compound & symmetry & theory & shortest Mg–neighbor distance in the first coordination shell [Å] & maximum first-shell bond length around magnesium [Å] \\
\hline
Cd$_{2}$MgO$_{3}$SZn & No. 6 & HSE06 hybrid DFT & 1.989 & 2.076 \\
MgS$_{6}$Sr$_{5}$ & No. 12 & HSE06 hybrid DFT & 2.783 & 2.817 \\